At the HSE06+D3(BJ) level, a two-dimensional crystal of ZnSnSe2 [P6_3mc, no. 186] (3L) (remark: doubtful) shows a CBM depth below vacuum of 6.3 eV.

According to HISS+SOC, the (100) facet of AlInCu2Te4 [I-4, no. 82] (9.1 Å slab) has a CBM depth below vacuum of 3.5 eV.

According to GGA-PBEsol, the (11-20) facet of AgLiC2 [P-6m2, no. 187] (3.8 Å slab) has a CBM depth below vacuum of 3.7 eV.

At the HSE level, the (001) surface of Sn2GeSi [P21/m] (14.0 Å film, hydrogen-capped) shows a CBM depth below vacuum of 3.8 eV.

At the HSE level, the (100) surface of NaBTiO4 [I-4] (4.9 Å film) shows a CBM depth below vacuum of 1.0 eV.

According to DFT-LDA, the (010) facet of Al2Ga3PAs4 [Cm, no. 8] (4.0 Å slab) has a CBM depth below vacuum of 3.9 eV.

According to mBEEF, the (010) facet of InBi2S4Cl [C2/m, no. 12] (9.7 Å slab) has a CBM depth below vacuum of 4.4 eV.

According to rev-vdW-DF2, the (111) facet of PdRb2F6 [Fm-3m, no. 225] (4.9 Å slab) has a CBM depth below vacuum of 4.2 eV.

At the DFT-LDA level, a two-dimensional crystal of MoSTe [Pmmn, no. 59] (2L) shows a CBM depth below vacuum of 4.3 eV.

At the HSE level, a sheet of CoI3 [R-3] (1 layer) shows a CBM depth below vacuum of 4.2 eV.

According to HISS, a two-dimensional crystal of InGeS3 has a CBM depth below vacuum of 4.2 eV.

At the HSEsol level, the (100) facet of ZnAcAsO [P4/nmm, no. 129] (6.2 Å slab) shows a CBM depth below vacuum of 2.7 eV.

According to GGA-PBEsol, the (11-20) facet of InScS2 [P6_3/mmc, no. 194] (9.2 Å slab) has a CBM depth below vacuum of 3.3 eV.

According to r²SCAN, the (11-20) facet of ScYCTe [P6_3mc, no. 186] (9.2 Å slab) has a CBM depth below vacuum of 3.9 eV.

At the MS2 level, the (10-11) facet of Ag2CaS2 [P-3m1, no. 164] (9.5 Å slab) shows a CBM depth below vacuum of 3.4 eV.

According to r²SCAN, the (11-20) facet of CeSrN2 [R-3m, no. 166] (10.8 Å slab) has a CBM depth below vacuum of 1.3 eV.

According to r²SCAN, the (10-10) facet of ordered Sn0.5Ge0.5 [P6_3mc, no. 186] (d_slab = 15.0 Å, hydrogen termination) has a CBM depth below vacuum of 4.0 eV.

At the HSE12s level, the (010) surface of RbHgF2Br [P21/m] (9.7 Å film) shows a CBM depth below vacuum of 3.2 eV.

At the HSE level, the (010) surface of In3SbS6 [P21/m] (3.8 Å film) shows a CBM depth below vacuum of 3.9 eV.

According to HSE, the (100) surface of BaSF [C2/m] (11.7 Å film) has a CBM depth below vacuum of 0.9 eV.

According to GGA-PBEsol, the (001) surface of wolframite-type GaTaO4 [P2/c] (5.0 Å film) has a CBM depth below vacuum of 4.2 eV.

At the GGA-PBEsol level, the (100) facet of AlGa4N3P2 [C2, no. 5] (15.4 Å slab) shows a CBM depth below vacuum of 4.8 eV.

At the GGA-PBEsol level, a two-dimensional crystal of indium(II) sulfide shows a CBM depth below vacuum of 4.6 eV.

According to HSE03, the (100) facet of FeCuSr2O3S [P4/nmm, no. 129] (7.7 Å slab) (remark: doubtful: this k-mesh is coarse for a metal) has a CBM depth below vacuum of 2.7 eV.

At the HLE16 level, substitutional oxygen on the fluorine site (O_F) (site 2 of 6) in a sheet of Bi2ZnF12 (8.33% O doping) (remark: doubtful) shows a CBM depth below vacuum of 10.1 eV.

At the GGA-PBEsol level, the (110) facet of Cs3H2F [I4/mmm, no. 139] (9.2 Å slab) shows a CBM depth below vacuum of 0.6 eV.

According to GGA-PBEsol, the (100) surface of CsKPdH4 [I-4m2] (12.1 Å film) has a CBM depth below vacuum of 1.9 eV.

According to HSE, the (110) facet of Sn2CaS5 [P-1, no. 2] (7.7 Å slab) has a CBM depth below vacuum of 5.3 eV.

According to r²SCAN+D3(BJ), a neutral sulfur vacancy (V_S) (next to 3 Al and 1 Ga) in a sheet of AlGaS3 (20-atom simulation cell) (remark: doubtful) has a CBM depth below vacuum of 3.8 eV.

At the AM05 level, the (11-20) surface of Ca2AsI [R-3m] (8.7 Å film) shows a CBM depth below vacuum of 1.9 eV.

According to WC, the (100) facet of Sn4CdSe5 [I4/m, no. 87] (9.3 Å slab) has a CBM depth below vacuum of 3.7 eV.

According to GGA-PBEsol, the (11-20) facet of Al2In2BAs5 [R3m, no. 160] (6.0 Å slab) has a CBM depth below vacuum of 4.6 eV.